First-principles data

## trigonal CaSrNI [#164], P3m1-ordered, unlike-pair fraction 50%
r²SCAN results
energy relative to the P63mc ordering: 0.392 meV per atom

## trigonal ordered Ta0.5Nb0.5Co2 [#164], P-3m1-ordered, unlike-pair fraction 38%
MACE-MPA-0 (machine-learned potential) results
energy relative to the P63mc ordering: 3.247 meV per atom

## trigonal Al2GaSb3 [#156], P3m1-ordered, unlike-pair fraction 17%
PET-OMat-S (machine-learned potential) results
energy relative to the P63mc ordering: -0.474 meV per atom

## SbSeBr [P3m1], P3m1 order with 38% unlike pairs
LDA results
remark: doubtful: it includes the strain energy of another functional's geometry
energy relative to the P63mc ordering: 3.567 meV per atom

## Ga4SbAs3 [Pm]
PET-OMat-S+D3(BJ) (machine-learned potential) results
energy relative to the P63mc ordering: 5.464 meV per atom

## trigonal GaCrVC [#156], P3m1-ordered, unlike-pair fraction 17%
MACE-MPA-0 (machine-learned potential) results
energy relative to the P63mc ordering: -7.503 meV per atom